Computed values

Task: estimate the HSE06 on r2SCAN+rVV10 geometries result for a freestanding (001)-oriented Hf$_{0.5}$Zr$_{0.5}$O$_{2}$ thin film 4 cation layers thick, cut from the ferroelectric orthorhombic Pca2_1 phase (polar axis along c, alternating Hf and Zr planes, 1 OH⁻ adsorbed on the positive surface and 1 H⁺ on the negative surface per 26 Å² cell) (remark: not checked against measurements; sensitive to the arrangement of H; the k-mesh can miss a band edge).
Answer: electron affinity χ of the positively poled surface, referenced to the bulk conduction band minimum 1.95 eV and electron affinity from the bulk CBM at the negative polar surface 1.88 eV

Q: What does r2SCAN+rVV10 give for a freestanding (211)-oriented antipolar Pbca ZrO$_{2}$ thin film with a thickness of 5 cation layers (10.1 × 5.3 × 5.1 Å cell setting, -1.5% equibiaxial strain, adsorbate-free) (remark: not checked against measurements; the k-mesh can miss a band edge)?
A: The E$_{ea}$ relative to the bulk conduction-band edge (mean of both sides) is 3.18 eV.

Task: estimate the r2SCAN+rVV10 result for a free-standing (011) film of 6 cation layers cut from polar orthorhombic (Pca21) HfO2 (polar axis c, with 3 H2O taken up on each face and 1 × (H⁺ taken off on the positive face and H⁺ added on the negative face) per 37 Å² cell) (remark: not checked against measurements; some molecules are loosely bound and turn easily; sensitive to the arrangement of H; the k-mesh can miss a band edge).
Answer: electron affinity χ of the positively poled surface, referenced to the bulk conduction band minimum 1.48 eV and electron affinity from the bulk CBM at the negative polar surface 1.69 eV